With rev-vdW-DF2, we obtain for an ordered monolayer of the thiol C12H23F3S (R-SH → RS* + H*, R = 12,12,12-trifluorododecyl, H* on a surface anion) on bare Cu2O(111) surface (packing density 2.15 molecules/nm², 2 per supercell) (remark: this kind of calculation missed its lab check; such changes were mostly too negative; a non-stoichiometric surface may be more stable; includes a rearrangement of the surface) a ΔWF upon coating (vacuum-level offset, band bending not included) of -0.43 eV.
Calculations on layered hexagonal (held flat) AlN with B on 8.33% of the cation sites (stress-free, one quasi-random Al44B4N48 cell) with r²SCAN (remark: the same calculation in HSE06 missed its lab check) yield a calculated bandgap energy (counting any defect levels) of 3.71 eV.
With RPBE, we obtain for SiH2 on an otherwise clean Rh(111) surface (coverage 1.01 per nm², reacted: split into SiH (on Rh) and H (on Rh), 1 Si-H bond opened) (remark: the same calculation in r2SCAN+rVV10 missed its lab check; other products may be lower) a reactive adsorption energy relative to the gas-phase molecule (negative = exothermic) of -4.33 eV.
With rev-vdW-DF2, we obtain for the reaction CH3CCH* → CH3CC* + H* on Co(0001) (remark: this method missed its lab check) an ETS − EIS, with the adsorbed reactant as initial state of 0.89 eV and a TS energy vs. gas-phase reactant of -1.92 eV.
With r2SCAN on r2SCAN+rVV10 geometries, we obtain for an unsupported 8-cation-layer ZrO2 (110) slab cleaved from the monoclinic P21/c phase (O → 2 F substitution, 1 per 39 Å² on each side) (remark: not checked against measurements) a γ_surf (mean of both faces, relative to the crystal and free HF and H2O at 0 K) of 0.33 J m-2, a formation energy relative to bulk monoclinic P21/c and gas-phase HF and H2O at 0 K of 98.3 meV per cation, a surface reaction energy for HF on the bare film, per O swapped for 2 F with H2O eliminated (negative if downhill) of -2.802 eV and a magnitude of the vacuum potential step across the slab of 0.00 eV.
Calculations on an O atom (bonded to 2 In, 1 Ga and 1 Zn; 2.93 Å from the defect) at an O vacancy holding two H (charge +2; as one H on metal and a hydroxyl; the missing O was bonded to 2 Ga and 1 Zn; nearest metals Ga at 1.9 Å, Ga at 1.9 Å, Zn at 2.6 Å, In at 3.6 Å and Ga at 3.8 Å) in amorphous InGaZnO4 of low density (5.24 g/cm³) with LAK on r2SCAN geometries (remark: such values missed their lab check; a learned potential made the glass) yield a C_Q(¹⁷O) of 2.76 MHz.
With ωB97M-V/SMD//B3LYP-D4, we obtain for the Si(NH2)F2-N(SiH3)2 + HF reaction in water (Si–N bond breaking, silicon nitride cluster model) (3 additional explicit water molecules, 1 M etchant, associative mechanism) (remark: this method missed its lab check) an electronic energy ΔE of the prereaction complex referenced to the free reactants of -24.0 kJ mol⁻¹, a relative electronic energy of TS1 (Si–F formation and 4 H transfers, separated reactants taken as zero) of -18.8 kJ mol⁻¹, a relative electronic energy of the first intermediate (adduct, separated reactants = 0) of -105.5 kJ mol⁻¹, an E_elec of the Si–O bond-forming transition state TS2 relative to the sum of the isolated reactant energies of -91.1 kJ mol⁻¹, a ΔEel(separated reactants → adduct IM2) of -123.0 kJ mol⁻¹ and a ΔE(TS3) vs. separated reactants (3 H transfers) of -81.1 kJ mol⁻¹.
With rev-vdW-DF2 with HSE06 band edges, we obtain for the point defect As_i in β-gallium oxide (atoms exchanged with reservoirs of the pure elements) (remark: a lower state may be missing; an unsure finite-size correction; not checked against measurements) a defect formation enthalpy with the Fermi energy at midgap of 2.92 eV and a most stable charge state with the Fermi level at midgap of 3 e.
With ωB97M-V/SMD//B3LYP-D4, we obtain for the wet-etch step in which aqueous HF and H3O⁺ together break the Si-O bond of SiH(OSiH3)2-OSiH3 (a cluster representing HSQ) (3 additional explicit water molecules, 1 M preassociated etchant, associative pathway) (remark: this method missed its lab check) a Gibbs free energy of activation ΔG‡ at 25 °C for the greatest climb from the reactants or any previously reached minimum of 75.0 kJ mol⁻¹ and a lg(k/s⁻¹) per bond from Eyring theory at 25 °C and c(preassociated etchant) = 1 mol/L of -0.3.
Calculations on β-SrSi2 (space group I41/amd) with r²SCAN yield a cell length a of 4.448 Å and a c-axis length of 13.817 Å. When it is measured, a = 4.438, c = 13.83 Å (α-ThSi2 type, high-pressure high-temperature synthesised form, X-ray diffraction).
With RPBE on rescaled rev-vdW-DF2 geometries, we obtain for substitutional O on the Ni site 4.4 Å below the Ni-terminated δ-Ni2Si(100) surface (O relaxes to an off-site position, axes chosen so that b < a < c) (remark: the same calculation in rev-vdW-DF2 missed its lab check on pure metals; the clean slab may be magnetic) a substitutional incorporation energy of O from H2O gas, with H2 released and the displaced Ni placed in ferromagnetic solid Ni of 2.90 eV.
With GGA-PBEsol, we obtain for the band of the symmetric P-H stretch of PH2 bonded to Ge (one mode per cell) at the reacting site after the step PH3(g) → PH2* + H* (at two bonded surface atoms (bare Ge and bare Ge)) on otherwise H-terminated Ge(110) (cell covering 1.4 square nanometres) (remark: not checked against measurements; the product may have lower forms) an infrared intensity per cell for polarization perpendicular to the surface of 0.3 km/mol.